First-principles data

Compound, System, Method, Remark, Adsorption energy of the reactant before it reacts (negative values mean binding) [eV], Reaction energy from separated reactants to separated products [eV], "E(separated products, best site found) − E(separated reactants) [eV]", "Product-complex energy relative to the separated reactants (products adsorbed, not yet desorbed) [eV]", Desorption energy E_des (gaseous product) [eV]
"a-SiO2 surface, OH coverage 4.1 nm⁻²", "reaction O-H* + SiH2I2 → O-SiH2I* + HI (first ligand exchange), 1.45 nm² cell", HSE06-D3(BJ)//r2SCAN+rVV10, not checked against measurements; one patch of a glass that a learned potential made, -0.96, -0.44, -0.69, -0.74, 0.30